Calculated properties

Task: estimate the transition-state theory on r2SCAN+rVV10 result for the reaction C4H10O3P* + H* → C4H10 + HO3P* at a full inhibitor layer of butylphosphonic acid (bound by BuPO3H2 + OH* → PC4H10O3* + H2O; 3.4 per nm²) on amorphous SiO2 with 4.1 OH per nm² (1.45 nm² cell) (remark: this method missed its lab check on layers' densities and losses; one patch of a glass that a learned potential made; other bonds change too; the loss may only thin the layer; the slab has a lower form; with estimated vibrations).
Answer: log10 of the net rate per site in s⁻¹, ignoring competing reactions (150 °C) -26.2, log10 of the net rate per site in s⁻¹, ignoring competing reactions (250 °C) -18.8, log10 of the net rate per site in s⁻¹, ignoring competing reactions (350 °C) -13.7 and log10 of the net rate per site in s⁻¹, ignoring competing reactions (450 °C) -10.0

Q: What does transition-state theory on optB88-vdW//r2SCAN+rVV10 give for the reaction [C6H17N2Si]* + Ru(cymene)(chd) → [C6H17N2Si]Ru(cymene)* + chd (Ru(cymene)(chd) = (1,3-cyclohexadiene)(p-cymene)ruthenium) at a full inhibitor layer of bis(dimethylamino)dimethylsilane (bound by SiMe2(NMe2)2 → SiC6H17N2* + ½ H2; 1.9 per nm²) on bare Ru(0001) (1.57 nm² cell, gas at 10 Pa) (remark: not checked against measurements; no saddle was found; the products lie above the transition state; with estimated vibrations)?
A: The log10 of the net rate per site in s⁻¹, ignoring competing reactions (150 °C) is -28.0, the log10 of the net rate per site in s⁻¹, ignoring competing reactions (250 °C) is -22.7 and the log10 of the net rate per site in s⁻¹, ignoring competing reactions (350 °C) is -19.1.

Q: What does transition-state theory on r2SCAN+rVV10 give for the reaction N-H* + SiH2(NEt2)2 → N-SiH2(NEt2)* + HNEt2 (SiH2(NEt2)2 = bis(diethylamino)silane) on NH2/NH-terminated amorphous Si3N4 (4.3 NH2/nm², 4.3 NH/nm²) (2.33 nm² cell, gas at 10 Pa) (remark: this method missed its lab check on sticking probabilities; its edge-sharing tetrahedra may be unusually reactive; one patch of a glass that a learned potential made; the slab has a lower form)?
A: The log10 of the net rate per site in s⁻¹, ignoring competing reactions (150 °C) is -8.7, the log10 of the net rate per site in s⁻¹, ignoring competing reactions (250 °C) is -7.7, the log10 of the net rate per site in s⁻¹, ignoring competing reactions (350 °C) is -7.0 and the log10 of the net rate per site in s⁻¹, ignoring competing reactions (450 °C) is -6.4.

Q: What does transition-state theory on rev-vdW-DF2//r2SCAN+rVV10 give for the reaction C3H7O* + H* → iPrOH at a full inhibitor layer of isopropanol (bound by iPrOH + OH* → C3H7O* + H2O; 3.6 per nm²) on amorphous Al2O3 surface with an OH density of 7.2 nm⁻² (1.11 nm² cell) (remark: r2SCAN+rVV10 missed its lab check on layers' densities and losses; one patch of a glass that a learned potential made; the slab has a lower form)?
A: The log10 of the net rate per site in s⁻¹, ignoring competing reactions (150 °C) is 2.0, the log10 of the net rate per site in s⁻¹, ignoring competing reactions (250 °C) is 4.9, the log10 of the net rate per site in s⁻¹, ignoring competing reactions (350 °C) is 6.6 and the log10 of the net rate per site in s⁻¹, ignoring competing reactions (450 °C) is 7.5.

Q: What does transition-state theory on rev-vdW-DF2//r2SCAN+rVV10 give for the reaction O-H* + HfCl4 → O-HfCl3* + HCl at a full inhibitor layer of ethanol (bound by EtOH + OH* → C2H5O* + H2O; 5.9 per nm²), less one molecule per cell, on amorphous HfO2 with 6.7 OH per nm² (1.19 nm² cell, gas at 10 Pa) (remark: not checked against measurements; one patch of a glass that a learned potential made; with estimated vibrations)?
A: The log10 of the net rate per site in s⁻¹, ignoring competing reactions (150 °C) is -8.6, the log10 of the net rate per site in s⁻¹, ignoring competing reactions (250 °C) is -7.2 and the log10 of the net rate per site in s⁻¹, ignoring competing reactions (350 °C) is -6.3.

Task: estimate the transition-state theory on r2SCAN+rVV10 result for the reaction Hf(NMe2)4 → C8H23HfN4* + H* (by C-H scission; Hf(NMe2)4 = tetrakis(dimethylamido)hafnium) at a full inhibitor layer of CF3COOH (bound by CF3COOH → C2O2F3* + ½ H2; 6.1 per nm²) on clean Cu(111) (1.48 nm² cell, gas at 10 Pa) (remark: not checked against measurements; a higher saddle may lie on the way; a product has no bond to the surface, and might desorb; a surface atom is drawn up, over an unknown barrier; an unconfirmed saddle; the adsorbed precursor is ionized, so this holds only at about one per cell; the inhibitors move aside, over an unknown barrier; with estimated vibrations).
Answer: log10 of the net rate per site in s⁻¹, ignoring competing reactions (150 °C) -33.0, log10 of the net rate per site in s⁻¹, ignoring competing reactions (250 °C) -27.7 and log10 of the net rate per site in s⁻¹, ignoring competing reactions (350 °C) -24.1

Task: estimate the transition-state theory on r2SCAN+rVV10 result for the reaction Mo(NMe2)4 → C8H23MoN4* + H* (by C-H scission; Mo(NMe2)4 = tetrakis(dimethylamido)molybdenum) at a full inhibitor layer of acetic acid (bound by AcOH → C2H3O2* + ½ H2; 7.4 per nm²) on clean W(110) (1.48 nm² cell, gas at 10 Pa) (remark: not checked against measurements; from a constrained structure, not a true saddle; the final products' energy is unknown; the inhibitors move aside, over an unknown barrier; with estimated vibrations).
Answer: log10 of the net rate per site in s⁻¹, ignoring competing reactions (150 °C) -54.8, log10 of the net rate per site in s⁻¹, ignoring competing reactions (250 °C) -45.5 and log10 of the net rate per site in s⁻¹, ignoring competing reactions (350 °C) -39.2